Experiment gives BeO (wurtzite, P63mc) a thermal conductivity of 250 W/(m K) (ceramic). zinc-blende BeO (temperature: 300, grain: 20) was studied in Boltzmann equation in r2SCAN, where its mean lattice thermal conductivity at 300 K by the Boltzmann equation in r2SCAN equals 458.46 W/(m K), its lattice thermal conductivity in its worst direction at 300 K by the Boltzmann equation in r2SCAN equals 458.46 W/(m K), its ratio of the best direction's lattice thermal conductivity to the worst's at 300 K by the Boltzmann equation in r2SCAN equals 1.00, its mean width of the phonons, as a share of their frequency, at 300 K by the Boltzmann equation in r2SCAN equals 0.16 %, its share of the lattice thermal conductivity that is tunnelling between modes at 300 K by the Boltzmann equation in r2SCAN equals 0.24 % and its mean lattice thermal conductivity in r2SCAN at 300 K in grains of 20 nm equals 64.2 W/(m K).
Within r²SCAN, a Mn4AlSi3(11-20) slab in R3, no. 146 is found to have a surface energy of 1.86 J/m².
a Sc3SiS2(001) slab in Immm, no. 71 was studied in r²SCAN, where its work function equals 3.30 eV.
ScInSe2 in R-3m, no. 166 was studied in HSE, where its calculated least direct gap equals 1.61 eV, its calculated band gap with spin-orbit coupling equals 0.51 eV, its density equals 5.15 g/cm³ and its energy above competing phases equals 42 meV/atom.